Task: estimate the ωB97X-D3(BJ) result for the reaction of CuI with Si2Cl6 to form Cu(SiCl3) and SiCl3I in the gas phase.
Answer: length of the new copper–silicon bond in the first reaction product 2.23 Å, Mayer bond order of the new Cu-Si bond in the first product 1.04, partial atomic charge (Hirshfeld) on Cu in product 1 0.30 e, new Si–I bond length in the second product 2.39 Å, Si–I Mayer bond order in the second product (new bond) 1.24 and charge on the silicon centre in the second product by Hirshfeld partitioning 0.29 e